DFT results

crystal; space group; case; method; remark; result
cadmium chloride; R-3m; -; DD-RSH-CAM with spin-orbit coupling; -; offset of the lowest direct gap above the band gap calculated with DD-RSH-CAM 0.16 eV
Fe2PbAs2; Pm; -; DFT-r2SCAN; -; E_form -0.02 eV/atom
cation-first junction between GaIn3P2As2 and underlying Ga3InAs4 held at +0.8% strain; -; -; VASP (PBE); positive if it keeps its carrier in the second material; "ΔEv 0.166 eV; conduction band edge discontinuity at the interface 0.129 eV"
Ir2ZrGa; Fm-3m; (110) surface; DFT-r2SCAN; -; electron work function 4.29 eV
Ba3AuH5; P-6m2; -; DFT-r2SCAN; -; E_form -0.60 eV/atom
Cs3Er2Cl9; R-3c; -; DFT-HSE06; 4f levels left out; computed Eg^dir 6.33 eV
CsCl-type IrGa; Pm-3m; face: (1 0 0); PET-OMat, on slabs that it relaxed and DFT didn't; -; "weighted surface energy of the Wulff shape (slabs relaxed by MLIP only) 1.04 J m⁻²; Wulff area fraction of the predominant crystal form, from slabs optimized solely with a machine-learned interatomic potential 96 %; flatness of the Wulff construction from ML-relaxed slabs without DFT relaxation 1; elongation ratio of the Wulff construction (ML-potential-relaxed slabs, no DFT relaxation) 1; Wulff particle sphericity Ψ (slabs relaxed by MLFF only) 0.91; {100} area fraction of the Wulff shape (slabs relaxed by MLIP only) 4 %"
TlIF4; P4/m; -; vdW-DF-cx; -; total magnetic moment per atom 0.00 Bohr magnetons per atom